{"formula": "Zn6AuIr5", "sg": "Immm", "case": "neutral Au-on-Ir antisite defect (site 3 of 3), 24 atoms per supercell, pure elements as reference", "xc": "DFT (LDA)", "remark": "doubtful: it includes the strain energy of another functional's geometry", "defect formation enthalpy ΔHf [eV]": -0.33}
{"formula": "LaCoNiAs2", "sg": "Cmme", "xc": "r2SCAN-L", "density of electronic states g(E) within roughly 0.4 eV on either side of the Fermi level [states/eV per atom]": 0.616}
{"formula": "PdNiMn2", "sg": "P4/mmm", "xc": "BEEF-vdW", "density of electronic states g(E) within roughly 0.4 eV on either side of the Fermi level [states/eV per atom]": 0.598, "spin polarization P close to the Fermi level [%]": -43.53, "largest local spin magnetic moment μ_spin [Bohr magnetons]": 3.709, "magnetocrystalline anisotropy K per atom (K > 0 for an easy axis) [meV atom⁻¹]": -0.015, "uniaxial magnetocrystalline anisotropy constant Ku (positive for easy axis) [MJ/m³]": -0.183, "orbital magnetic moment of the most magnetic element [Bohr magnetons]": 0.011}
{"formula": "Pt14CoV", "sg": "P4/mmm", "case": "neutral Co-on-Pt antisite defect (site 3 of 5), 32-atom simulation cell", "xc": "EV93", "density of electronic states g(E) within roughly 0.4 eV on either side of the Fermi level [states/eV per atom]": 1.236, "spin polarization P close to the Fermi level [%]": -9.05, "largest local spin magnetic moment μ_spin [Bohr magnetons]": 2.153}
{"formula": "Li3Ag4Au4", "sg": "Cm", "xc": "DFT-r2SCAN", "volume [Å^3/atom]": 16.5}
{"formula": "MgScAu2", "case": "(110) film, about 9 Å thick", "xc": "DFT-HSE06", "density of electronic states g(E) within roughly 0.2 eV on either side of the Fermi level [states/eV per atom]": 0.429}
{"formula": "Al5As3PSb", "sg": "Cm", "xc": "DFT (LDA)", "calculated band gap Eg [eV]": 0.78}
{"formula": "CdZn7O8", "sg": "P3m1", "xc": "DFT-HSE06", "calculated largest Eg near the Fermi energy [eV]": 1.683, "calculated energy separation between the highest filled and lowest empty states [eV]": 1.683}